At the ωB97X-D3(BJ) level, gaseous MgCl(NHMe)⁺ (doublet, cation of: chloro(methylamido)magnesium) shows a ZPVE of 1.460 eV, a lowest vibrational frequency in the harmonic approximation of 45 1/cm and a harmonic wavenumber of the highest-frequency mode of 3487 1/cm.